Simulation summary

formula; space group; case; theory; result
orthorhombic RuMo2Nb3; #65; -; DFT (PBEsol); Debye temperature (elastic) 415.0 K
Ta5Ni4P4; P-1; neutral Ni vacancy, 26-atom cell, from the pure elements; SevenNet-0 (machine-learned potential); formation enthalpy 0.6 eV